Computed values

Calculations on a substitutional N impurity at the P site (N<sub>P</sub>) in InAlP<sub>2</sub> (P-4m2, no. 115) with DFT-HSE06 yield a distance from the N atom to its nearest neighbour, Al (charge 0) of 1.96 Å, a displacement of the N atom from the lattice site (charge 0) of 0.06 Å, a distance from the N atom to its nearest neighbour, Al (charge -1) of 1.93 Å and a displacement of the N atom from the lattice site (charge -1) of 0.16 Å.